First-principles data

[r²SCAN] Al2Fe6H [#225]: magnetic moment per atom = 1.61 μB/atom